Crystal; Space group; Theory; Band center of the strongest IR absorption [cm⁻¹]; Maximum IR mode intensity [km/mol]; Total integrated IR intensity [km/mol]; Highest infrared-active longitudinal optical mode frequency [cm⁻¹]
MgRbBO3; P2_13; r2SCAN; 1336; 1697; 3006; 1391
Mg2ZnF6; Pnnm; r2SCAN; 378; 359; 2219; 582
BiPO4; P21/m; r2SCAN; 957; 1404; 6016; 1164
Li2Cs2GeO4; P-1; r2SCAN; 630; 630; 3945; 775
HfCaN2; R-3m; r2SCAN; 251; 4426; 7686; 612
V5CdTl4O15Cl; P4; r2SCAN; 693; 8922; 26646; 1055
CdK4Br6; R-3c; r²SCAN+rVV10 and r²SCAN; 101; 222; 881; 183
ErSF; P4/nmm; r2SCAN; 195; 519; 1199; 433